crystal & space group & system & functional & electron affinity χ [eV] \\
\hline
BeCN2 & I-4m2 & (100) surface, 8.9 Å film & MGGAC & 1.56 \\
trigonal PbAl$_{2}$ZrO$_{6}$ & No. 164 & (11$\bar{2}$0) surface plane, t$_{film}$ = 3.4 Å & PBEsol & 2.68 \\